Calculated properties

According to r²SCAN+rVV10, CuNi₄Se₅ [Pmma] has a density ρ of 6.96 g/cc, a formation energy with respect to competing phases of 21 meV atom⁻¹, an E_coh of 4.04 eV per atom and a total density of states (TDOS) at EF of 0.32 per eV per atom.
At the r²SCAN+rVV10 level, YSbSe4 [P-3m1] shows an average volume per atom of 26.2 Å³ per atom.